Calculated properties

crystal	symmetry	system	experiment	functional	remark	polycrystalline longitudinal sound velocity [km/s]	speed of sound (shear waves, polycrystal) [km/s]	Debye temperature from elastic constants [K]
GeSi11	Pmm2	-	-	optB88-vdW	-	8.168	4.990	597.9
Ba2YBiO6	Fm-3m	on the lattice of Ba2YNbO6	-	PET-OMAD-S (machine-learned potential)	-	5.876	3.250	438.1
NbTaMo2	Fm-3m	-	-	PET-MAD-S 1.6 (machine-learned potential)	-	4.738	2.527	328.1
Zr3SiC4	P-43m	-	-	SevenNet-l3i5 (machine-learned potential)	-	6.322	2.823	381.8
L12 AlPt3	-	-	-	MACE-MPA-0 (machine-learned potential)	-	4.551	2.265	306.2
cubic AlLa3Ge	Pm-3m	-	-	PET-OMat-S (machine-learned potential)	-	3.828	2.301	226.3
cubic HfSiO4	F-43m	-	-	MACE-MPA-0 (machine-learned potential)	-	6.467	2.527	298.2
cubic Sn2SrPbO6	Fm-3m	-	-	MACE-MPA-0 (machine-learned potential)	-	5.637	3.242	445.8
L12 Ni3Mn	Pm-3m	-	-	SevenNet-0 (machine-learned potential)	-	5.527	2.638	394.1
RbSnI3	Pm-3m	-	-	PBE+SOC	-	2.457	1.304	118.1
TiMoCo2	Fm-3m	-	-	PET-OMat-S (machine-learned potential)	-	5.291	2.197	311.0
NaCl-type ErS	-	-	-	SevenNet-l3i5 (machine-learned potential)	not the ground state	4.246	2.031	248.8
cubic TlAgScMg	F-43m	-	-	PET-OMat-S (machine-learned potential)	-	3.572	1.874	226.1
In3P2As	C2221	-	-	PET-OMat-S (machine-learned potential)	-	4.396	2.477	271.9
zincblende CdTe	F-43m	-	longitudinal speed of sound = 3.4 km/s (zincblende, 300 K), transverse speed of sound = 1.7 km/s (zincblende, 300 K), Debye temperature = 162 K	SevenNet-l3i5 (machine-learned potential)	-	3.055	1.455	147.1
cubic RuZrBa2O6	Fm-3m	-	-	SevenNet-l3i5 (machine-learned potential)	-	6.305	3.451	471.8